formula & system & method & remark & segregation energy from its most stable site in bulk Rh (negative if bound) [eV] \\
\hline
Ru diffusion along the Σ11 (113)[1-10] symmetric tilt grain boundary in fcc Rh & - & GGA-PBEsol & the same calculation in r2SCAN missed its lab check; not relaxed in its magnetic state & -0.01 \\
migration of sulfur in the plane of the coincidence interface between Rh(111) and the N-terminated (111) face of TiN & 16:13 lattice match, 13.9° rotation, strains of -0.4% and -0.4% in TiN & GGA-PBEsol & the same calculation in r2SCAN missed its lab check; an idealized interface & -1.02 \\
F diffusion along the coincidence interface of Rh(111) with N-terminated wurtzite AlN(000-1) & 4:3 lattice match, 30° rotation, strains of -0.1% and -0.1% in AlN & GGA-PBEsol & the same calculation in r2SCAN missed its lab check; an idealized interface & -1.87 \\
Cl diffusion along the coincidence interface of Rh(111) with two sheets of graphene & matched at 13:16 surface cells, rotated by 13.9°, graphene strained by -1.6% and -1.6% & r²SCAN+rVV10 & the same calculation in r2SCAN missed its lab check; an idealized interface & -2.95 \\
C diffusion along the coherent interface of Rh(111) with Ru(0001) & 1:1 surface unit cells, twist angle 0°, in-plane strain in Ru of -0.6% and -0.6% & r²SCAN & this method missed its lab check; an idealized interface & -0.07 \\
Sb diffusion along the coincidence interface of Rh(111) with Al-terminated α-Al2O3(0001) & matched at 3:1 surface cells, rotated by 30°, Al2O3 strained by -2.2% and -2.2% & GGA-PBEsol & the same calculation in r2SCAN missed its lab check; an idealized interface; the cell's two interfaces act on each other across the thin layer & -0.95 \\
Au diffusion along the Rh(111)/O-terminated α-quartz SiO$_{2}$(0001) coincidence interface & 13:4 lattice match, 13.9° rotation, strains of -1.5% and -1.5% in SiO$_{2}$ & RPBE & the same calculation in r2SCAN missed its lab check; an idealized interface & -0.84 \\